Rb2P2MnS6 [P21/c], (010) surface, 6.1 Å film / HSE06 hybrid DFT / electron affinity (EA): 1.75 eV
MgZn2S3 [Cmc21] / r2SCAN0 / calculated widest band gap in the vicinity of the Fermi level: 4.915 eV / calculated energy of the lowest unoccupied state relative to the highest occupied state: 4.915 eV
calcium monoaluminate (CaAl$_2$O$_4$) [P2$_1$/m], (010) surface, 9.4 Å thick layer / DFT-LDA / valence band maximum below the vacuum level: 5.70 eV
CdMgHg$_2$S$_3$Se [Pm] / PET-OMat-S+D3(BJ) (machine-learned potential) / Hill-averaged shear modulus G$_H$: 15.65 GPa / Hill-averaged Young's modulus: 42.86 GPa / largest normal-mode wavenumber at the simulation cell's Brillouin-zone center: 335.4 1/cm / energy relative to the composition-weighted average of CdHg$_3$S$_3$Se and CdMg$_3$S$_3$Se in their Amm2 forms: 7.589 meV/atom / Poisson's ratio from the Hill-averaged bulk and shear moduli: 0.369 / polycrystalline longitudinal sound velocity: 3.616 km/s
Y$_6$In$_5$Ga (100) surface [Cmmm], 7.8 Å thick layer / r2SCAN meta-GGA / WF: 3.78 eV
Ru$_2$PtCuAl$_2$ (100) surface [Cmmm], 8.3 Å thick layer / mBEEF / WF: 4.95 eV
dizirconium carbide (Zr$_2$C) [R$\bar{3}$m], (10$\bar{1}$1) surface, 11.3 Å thick layer / HSE06 hybrid DFT / electronic density of states near the Fermi level (within about 0.2 eV): 0.407 states/eV per atom
V4Mo2MnFe [Pmm2] / DFT (PBEsol) / incompressibility: 248 GPa
KB$_2$TaO$_6$ [Pmn2$_1$], sulfur on the oxygen site (S$_\text{O}$) (site 2 of 4), 1 of 24 replaced / r2SCAN meta-GGA / calculated widest band gap in the vicinity of the Fermi level: 3.345 eV / calculated energy of the lowest unoccupied state relative to the highest occupied state: 3.345 eV
Ru$_3$Co$_2$ (10$\bar{1}$0) surface [P$\bar{3}$m1], 9.1 Å thick layer / DFT (PBEsol) / WF: 4.89 eV
V$_2$Ru (10$\bar{1}$1) surface [P$\bar{3}$m1], 10.7 Å thick layer / PET-OMat-S (machine-learned potential) / surface energy γ: 2.98 J/m2
ferroelectric LiNbO3 [R3c], B substituting for Li, 1 in 8 / HSE06 hybrid DFT / calculated widest band gap in the vicinity of the Fermi level: 4.292 eV / calculated energy of the lowest unoccupied state relative to the highest occupied state: 0.000 eV; vs experiment: undoped LiNbO3 (R3c): optical gap 3.7 eV (single crystal)
tungsten(IV) sulfide (WS$_2$) [Pmn2$_1$] / DFT-LDA (remark: doubtful: it includes the strain energy of another functional's geometry) / heat of formation: -0.83 eV/atom; vs experiment: WS2 (hexagonal, P63/mmc): formation enthalpy -259.4 kJ/mol (298 K)
Mn2Ag2AlS6 [C2/m] / HSEsol / calculated electronic band gap: 0.00 eV
copper(I) dicyanamide (CuC$_2$N$_3$) [Cmcm], platinum on the copper site (Pt$_\text{Cu}$), 1 of 6 replaced / DFT-LDA (remark: doubtful) / net spin magnetisation per cell: 0.364 μ_B / largest atomic spin magnetic moment: 0.114 μ_B
BZrN$_2$Cl (100) surface [I$\bar{4}$m2], 7.8 Å thick layer / DFT-LDA / valence band maximum below the vacuum level: 6.70 eV
Ba$_2$PN$_3$ [P$\bar{1}$] / HSE06 hybrid DFT / lattice constant a: 5.934 Å / unit cell dimension b: 6.197 Å / c-axis lattice parameter: 6.944 Å / mass density: 5.622 g/cm^3 / nearest-neighbor distance averaged over all atoms: 1.999 Å / smallest interatomic separation: 1.620 Å
PbFAt [P4/nmm] / r2SCAN+rVV10 / lattice constant a: 4.239 Å / c-axis lattice parameter: 9.298 Å / mass density: 8.668 g/cm^3 / nearest-neighbor distance averaged over all atoms: 2.848 Å / average layer spacing d$_{avg}$: 9.298 Å
Ta$_2$W$_5$ [C2/m] / r2SCAN meta-GGA / heat of formation: -0.09 eV/atom
Y2Cr2CSi2 [C2/m] / DFT (PBEsol) / incompressibility: 144 GPa
Y$_2$PTe (11$\bar{2}$0) surface [R$\bar{3}$m], 4.1 Å thick layer / PET-OMAD-S (machine-learned potential) / surface energy γ: 1.07 J/m2
Pt$_2$Pd$_7$ [P$\bar{3}$1m], neutral platinum vacancy (V$_\text{Pt}$), 27-atom supercell / r2SCAN+SOC / electronic density of states near the Fermi level (within about 0.4 eV): 1.539 states/eV per atom
CoOsF$_6$ [R$\bar{3}$] / r2SCAN+rVV10 (remark: doubtful: the run may have ended in a false, metastable or unconverged electronic or spin state) / heat of formation: -1.99 eV/atom
Ta3Ag2 [I4/mmm], (110) surface, 4.7 Å film / r2SCAN+SOC / calculated electronic band gap: 0.00 eV